compound & space group & functional & result \\
\hline
orthorhombic CaTiN2 & No. 59 & DFT (r2SCAN) & phonon free energy at 50 K 69 meV/atom; phonon free energy at 100 K 67 meV/atom; phonon free energy at 200 K 59 meV/atom; phonon free energy at 298 K 44 meV/atom; phonon free energy at 600 K -40 meV/atom; phonon free energy at 1000 K -206 meV/atom \\
Mg4NF5 & C2/m & DFT (r2SCAN) & mean Mg on-site force constant 180 N/m; mean N on-site force constant 285 N/m; mean F on-site force constant 102 N/m \\